O12 Os3 Rb2 Ta1 [R-3m, no. 166] / DFT (r2SCAN) / E$_{form}$: -1.7 eV atom⁻¹
Au3 Ba1 Ca1 [Cmcm, no. 63] / DFT (r2SCAN) / E$_{form}$: -0.8 eV atom⁻¹
(NH4)2CrF5·6H2O [P-3c1] / r²SCAN+U+rVV10 / E$_{form}$: -1.3 eV atom⁻¹
Ba2 F11 Rb1 V2 [I4/mmm, no. 139] / r²SCAN+U / E$_{form}$: -3.6 eV atom⁻¹